ωB97M-V//ωB97X-D3(BJ) gives the gas-phase dissociation GeCl3(OH)⁻ → GeCl2(OH)⁻ + Cl (remark: not checked against measurements) a dissociation energy at 0 K of 1.98 eV.